First-principles data

monoclinic CuNpCl₆ [C2/m] by r²SCAN+U+rVV10 => VBM-referenced center of mass of the occupied Cl 3p partial DOS -2.31 eV
Y2Ag2SeS3 [Cm] by r²SCAN => VBM-referenced center of mass of the occupied S 3p partial DOS -3.02 eV
monoclinic RbTl₂In₃Cl₆ [C2/m] by r²SCAN+rVV10 => VBM-referenced center of mass of the occupied In 5s partial DOS -2.28 eV, In 5p PDOS per atom integrated over occupied states 0.8, Cl 3p PDOS per atom integrated over occupied states 5.5, VBM-referenced center of mass of the occupied Cl 3p partial DOS -2.76 eV
monoclinic Ba₃Si₂As₄ [C2/c] by r²SCAN+rVV10 => VBM-referenced center of mass of the occupied As 4p partial DOS -1.56 eV